{"compound": "erniggliite (Tl2As2SnS6)", "system": "+2.4% biaxial strain in the (0001) plane, other dimensions held", "method": "GLLB-SC", "mean electron effective mass [electron masses]": 0.43}
{"compound": "rhombohedral ordered Ga0.5Al0.5As0.5Sb0.5", "space_group": "R3m, rhombohedral", "system": "+3% shear strain between [1-100] and [11-20]", "method": "SevenNet-l3i5+D3(BJ) (machine-learned potential)", "energy relative to the unstrained cell [meV/atom]": 1.916, "shear stress [GPa]": 0.800}